r²SCAN run on monoclinic PtLi2K2O4 (C2/m, monoclinic) (remark: without LO-TO splitting) finished: highest zone-center phonon = 714 cm⁻¹
PBEsol run on tetragonal PtRh2Hf3 (P4/mmm, tetragonal) (remark: without LO-TO splitting) finished: highest zone-center phonon = 146 cm⁻¹
PBEsol run on monoclinic MoSr3O6 (C2/m, monoclinic) (remark: without LO-TO splitting) finished: highest zone-center phonon = 764 cm⁻¹
HSE12 run on trigonal HfAgCsF6 (P312, trigonal) (remark: without LO-TO splitting) finished: highest zone-center phonon = 582 cm⁻¹
r²SCAN run on trigonal Zn5HgS4Se2 (P3m1, trigonal) (remark: without LO-TO splitting) finished: highest zone-center phonon = 335 cm⁻¹
HSE06 run on tetragonal PtRu2Nb (P4/mmm, tetragonal), [100], [001] shear strain component = +2.25% (remark: without LO-TO splitting) finished: highest zone-center phonon = 230 cm⁻¹
r²SCAN run on InAl4As2Sb3 (Cm), -2% uniaxial strain along [010] (remark: without LO-TO splitting) finished: highest zone-center phonon = 348 cm⁻¹
PBEsol run on monoclinic AuBO2 (C2/m, monoclinic), constrained to the AgBO2 lattice (remark: without LO-TO splitting) finished: highest zone-center phonon = 1209 cm⁻¹
PET-OMat-S (machine-learned potential) run on monoclinic PtZrGe (P21/m, monoclinic) (remark: without LO-TO splitting) finished: highest zone-center phonon = 256 cm⁻¹
r²SCAN run on rhombohedral MoLa6O12 (R-3, rhombohedral), pressure: 6 GPa (remark: without LO-TO splitting) finished: highest zone-center phonon = 750 cm⁻¹
PBEsol run on orthorhombic Zn2CdTe3 (Cmc21, orthorhombic) (remark: without LO-TO splitting) finished: highest zone-center phonon = 189 cm⁻¹
SevenNet-l3i5 (machine-learned potential) run on hexagonal PtZr6Sb2 (P-62m, hexagonal), (11-20) in-plane biaxial strain of +2.4% (remark: without LO-TO splitting) finished: highest zone-center phonon = 205 cm⁻¹